Computed values

Q: What does r²SCAN give for As₄Mn₆Sc in P6̄m2?
A: The plasma frequency is 2.08 eV, the rms Fermi velocity is 2.36 ×10⁵ m/s, the resistivity times mean free path is 29.2 ×10⁻¹⁶ Ω m², the lowest plasma frequency is 1.77 eV, the highest plasma frequency is 2.59 eV and the resistivity times mean free path along best axis is 19.6 ×10⁻¹⁶ Ω m².

Task: estimate the r²SCAN result for La₂RhSn₈ in P4/mmm.
Answer: plasma frequency 3.63 eV, rms Fermi velocity 5.86 ×10⁵ m/s, resistivity times mean free path 23.9 ×10⁻¹⁶ Ω m², lowest plasma frequency 2.88 eV, highest plasma frequency 3.96 eV and resistivity times mean free path along best axis 20.9 ×10⁻¹⁶ Ω m²

Task: estimate the r²SCAN result for GaPt₃Zn₂ in Cmmm.
Answer: plasma frequency 7.18 eV, rms Fermi velocity 12.2 ×10⁵ m/s, resistivity times mean free path 12.1 ×10⁻¹⁶ Ω m², lowest plasma frequency 6.08 eV, highest plasma frequency 8.94 eV and resistivity times mean free path along best axis 7.83 ×10⁻¹⁶ Ω m²

Q: What does r²SCAN give for AgCa₈Mg₂ in C2/m?
A: The plasma frequency is 3.23 eV, the rms Fermi velocity is 3.57 ×10⁵ m/s, the resistivity times mean free path is 18.7 ×10⁻¹⁶ Ω m², the lowest plasma frequency is 3.10 eV, the highest plasma frequency is 3.37 eV and the resistivity times mean free path along best axis is 18.0 ×10⁻¹⁶ Ω m².

Q: What does r²SCAN give for MgSnTm in I4/mmm?
A: The plasma frequency is 3.11 eV, the rms Fermi velocity is 5.51 ×10⁵ m/s, the resistivity times mean free path is 29.2 ×10⁻¹⁶ Ω m², the lowest plasma frequency is 2.18 eV, the highest plasma frequency is 3.49 eV and the resistivity times mean free path along best axis is 23.6 ×10⁻¹⁶ Ω m².

Task: estimate the r²SCAN result for CrNiRuGa in F-43m.
Answer: plasma frequency 2.58 eV, rms Fermi velocity 2.71 ×10⁵ m/s, resistivity times mean free path 22.1 ×10⁻¹⁶ Ω m² and spin polarisation of current 66 %

Task: estimate the r²SCAN result for Co₂FeIr in P4/mmm.
Answer: plasma frequency 6.46 eV, rms Fermi velocity 5.31 ×10⁵ m/s, resistivity times mean free path 7.29 ×10⁻¹⁶ Ω m², lowest plasma frequency 6.35 eV, highest plasma frequency 6.52 eV and resistivity times mean free path along best axis 7.22 ×10⁻¹⁶ Ω m²

Task: estimate the r²SCAN result for Ca2Rh3IrSn4 in P-4m2.
Answer: plasma frequency 3.71 eV, rms Fermi velocity 4.86 ×10⁵ m/s, resistivity times mean free path 18.7 ×10⁻¹⁶ Ω m², lowest plasma frequency 2.49 eV, highest plasma frequency 4.19 eV and resistivity times mean free path along best axis 14.6 ×10⁻¹⁶ Ω m²

Task: estimate the r²SCAN result for AuS₂Sc₆Se₃ in C2/m.
Answer: plasma frequency 2.35 eV, rms Fermi velocity 3.14 ×10⁵ m/s, resistivity times mean free path 30.3 ×10⁻¹⁶ Ω m², lowest plasma frequency 2.10 eV, highest plasma frequency 2.49 eV and resistivity times mean free path along best axis 28.1 ×10⁻¹⁶ Ω m²

Task: estimate the r²SCAN result for MgPd4Zn5 in P4/mmm.
Answer: plasma frequency 5.94 eV, rms Fermi velocity 8.03 ×10⁵ m/s, resistivity times mean free path 11.6 ×10⁻¹⁶ Ω m², lowest plasma frequency 5.02 eV, highest plasma frequency 6.35 eV and resistivity times mean free path along best axis 9.95 ×10⁻¹⁶ Ω m²

Task: estimate the r2SCAN+rVV10 result for Bi₃LaSn₂ in Pmc2₁.
Answer: plasma frequency 1.71 eV, rms Fermi velocity 4.11 ×10⁵ m/s, resistivity times mean free path 73.6 ×10⁻¹⁶ Ω m², lowest plasma frequency 1.41 eV, highest plasma frequency 1.95 eV and resistivity times mean free path along best axis 51.7 ×10⁻¹⁶ Ω m²

Q: What does r²SCAN give for La₃Sn in I4/mmm?
A: The plasma frequency is 3.79 eV, the rms Fermi velocity is 4.14 ×10⁵ m/s, the resistivity times mean free path is 15.3 ×10⁻¹⁶ Ω m², the lowest plasma frequency is 3.41 eV, the highest plasma frequency is 3.96 eV and the resistivity times mean free path along best axis is 13.7 ×10⁻¹⁶ Ω m².